r²SCAN+rVV10 predicts that a free-standing (010) slab of polar orthorhombic (Pca21) ZrO₂ with 6 cation layers (top and bottom surfaces each with 2 adsorbed HF per 27 Å² cell, polar direction c) (remark: not checked against measurements; sensitive to the arrangement of H) has an average bond length of 2-fold coordinated F at the surface with the lower vacuum level of 2.23 Å, a mean Bader partial charge of F with cation coordination number 2 at the lower-vacuum-level termination of -0.78 e, an average bond length of 4-fold coordinated O at the surface with the lower vacuum level of 2.21 Å, a mean Bader partial charge of O with cation coordination number 4 at the lower-vacuum-level termination of -1.33 e, an average bond length of OH bonded to 2 cations on the surface with the lower vacuum level of 2.18 Å and an average Bader charge of OH bonded to 2 cations on the surface with the lower vacuum level of -0.64 e.